First-principles data

Within DFT (LDA), InB4NP4 in R3m, No. 160 (on the lattice of GaB4NP4) is found to have a density of states within about 0.2 eV of the Fermi level of 0.237 states/eV per atom.
Within DFT-r2SCAN, Cd2Hg2Zn4SeS7 in Pm, No. 6 (+4.5% shear strain between [010] and [001]) is found to have a mean distance to the nearest neighbour of 2.393 Å, a shortest distance from Zn to its first shell of neighbours of 2.314 Å and a longest distance from Zn to its first shell of neighbours of 2.491 Å.
H-phase Ti2AlC (+4.5% biaxial strain in the (10-10) plane) was studied in HSE03, where its theoretical band gap equals 0.00 eV. Experiment gives unstrained Ti2AlC (MAX phase, P63/mmc) a band gap of 0 eV (a metal, no gap).
In7Pb5 in Pmm2 (+2.25% biaxial strain in the (001) plane) was studied in HISS, where its theoretical band gap equals 0.00 eV.
Within optB88-vdW, HfTiAsSb in P3m1, No. 156 (P3m1 order with 38% unlike pairs) is found to have a density of states within about 0.4 eV of the Fermi level of 0.514 states/eV per atom.
ZrFeRhTl in F-43m, No. 216 was studied in DFT-PBEsol, where its density of states within about 0.2 eV of the Fermi level equals 0.307 states/eV per atom, its mean Fermi velocity equals 2.629 10⁵ m/s, its shear modulus (Hill average) equals 75.05 GPa, its Young's modulus (Hill average) equals 197.8 GPa, its elastic constant C11 equals 255.8 GPa and its elastic constant C12 equals 143.7 GPa.
Mn2FeNi2CoAl2 in P-4m2, No. 115 was studied in DFT-r2SCAN (remark: without LO-TO splitting), where its highest zone-center phonon frequency equals 362 cm⁻¹.
Within DFT-HSE06, L10 NiPt in P4/mmm (+2.4% biaxial strain in the (100) plane) is found to have a volume of 14.0 Å³ per atom.
Within DFT-HSE06, H4Hg2N2BrCl in Pmm2, No. 25 (+2.4% biaxial strain in the (001) plane) is found to have a mean electron effective mass of 0.48 electron masses.
Within DFT-r2SCAN, Hg3Sn3Se4Te2 in C2/m is found to have a lattice constant a of 13.19 Å, a lattice constant b of 6.067 Å, a lattice constant c of 8.463 Å, a density of 7.831 g/cm³, a mean distance to the nearest neighbour of 2.912 Å and a β of the conventional cell of 106.8 °.
Within MACE-MPA-0 (machine-learned potential), La2As4O8BrCl in I4/mmm is found to have a formation energy of -1.75 eV per atom.
Within r²SCAN+D3(BJ), Ga5Al3Te3Se5 in P3m1, No. 156 (+1.2% shear strain between [11-20] and [1-100]) is found to have a theoretical band gap of 0.75 eV.
Within PET-OMat-S (machine-learned potential), Ta5Mn4Ir in P4/mmm, No. 123 (+2.4% uniaxial strain along [110], other dimensions held) is found to have an energy relative to the unstrained cell of 8.241 meV/atom and a uniaxial stress, positive in tension of 7.313 GPa.
CdIr2Ga2 in P4/mbm was studied in vdW-DF2, where its density of states within about 0.2 eV of the Fermi level equals 0.267 states/eV per atom.
Within DFT (LDA), CdHf2Mo in P4/mmm, No. 123 is found to have a theoretical band gap of 0.00 eV.
Within PBEsol+DMFT, Sr2HfMoO6 in Fm-3m, No. 225 (on the lattice of Ba2HfMoO6) is found to have a largest lasting moment of a d shell in the paramagnet of 1.670 μB and a largest instantaneous moment of a d shell of 2.109 μB.
NaAgO2 in Pmmm, No. 47 was studied in MACE-MPA-0 (machine-learned potential), where its volume equals 13.5 Å³ per atom.
Co4Cu3 in I4/mmm, No. 139 (-3% uniaxial strain along [100], other dimensions held) was studied in DFT-HSE06 (remark: doubtful: the cells may be in different spin or electronic states, so their differences needn't come from the stated change), where its net magnetic moment equals 1.06 μB per atom.
Within vdW-DF-cx, Ti4PtNiAl6 in Imm2 (+1% biaxial strain in the (001) plane, other dimensions held) is found to have a density of states within about 0.4 eV of the Fermi level of 0.722 states/eV per atom.
CdSn3O4 in P4mm was studied in DFT (LDA), where its mean electron effective mass equals 0.94 electron masses.
AgF2H in R-3m, No. 166 was studied in DFT (LDA), where its theoretical smallest direct gap equals 1.252 eV.
Within DFT-r2SCAN, CaIn2SiO6 in Cc, No. 9 (-1.2% biaxial strain in the (001) plane) is found to have a mean electron effective mass of 0.37 electron masses.
Within MACE-MPA-0 (machine-learned potential), MnRu4Pb3 in I4/mmm, No. 139 (+0.8% biaxial strain in the (001) plane) is found to have a volume of 17.4 Å³ per atom.
Ta2VFe3 in R-3m (+4.5% biaxial strain in the (0001) plane) was studied in DFT-PBEsol, where its theoretical band gap equals 0.00 eV.
Within DFT-HSE06, BaHfAs2O8 in C2/m, No. 12 is found to have a lattice constant a of 8.729 Å, a lattice constant b of 5.563 Å, a lattice constant c of 7.979 Å, a density of 5.094 g/cm³, a mean distance to the nearest neighbour of 1.800 Å and a β of the conventional cell of 92.67 °.
Within r²SCAN+D3(BJ), Bi4Te3 in R-3m, No. 166 is found to have a lattice constant a of 4.442 Å, a lattice constant c of 86.03 Å, a density of 8.258 g/cm³ and a mean distance to the nearest neighbour of 3.089 Å. Measurements on Bi4Te3 (pilsenite, R-3m) find a density of 8.45 g/cm³.
Zr3ZnIn2 in P4/mmm, No. 123 was studied in DFT-HSE06, where its density of states within about 0.2 eV of the Fermi level equals 0.464 states/eV per atom.
Within PET-OMAD-S+D3(BJ) (machine-learned potential), C7H5As in Pc, No. 7 is found to have a shear modulus (Hill average) of 3.61 GPa, a Young's modulus (Hill average) of 9.53 GPa and a Poisson's ratio (Hill average) of 0.319.
Within DFT-HSE06, LaLuH2O2S2 in Pm, No. 6 is found to have a formation energy of -2.18 eV per atom.
Within rVV10, C2H4N2Se2 in P2_1/c, No. 14 (at 0.5 GPa) (remark: doubtful) is found to have a hole mass (harmonic mean over directions) of 1.216 m_e.
Within DFT-r2SCAN, V4NbCN4 in R3m, No. 160 is found to have a volume of 9.2 Å³ per atom.
Within PET-MAD-S 1.6 (machine-learned potential), Y4H11F in Cm, No. 8 is found to have a shear modulus (Hill average) of 50.17 GPa, a Young's modulus (Hill average) of 123.9 GPa, a Poisson's ratio (Hill average) of 0.235, a longitudinal speed of sound in a polycrystal of 5.983 km/s, a transverse speed of sound in a polycrystal of 3.520 km/s and an elastic Debye temperature of 541.2 K.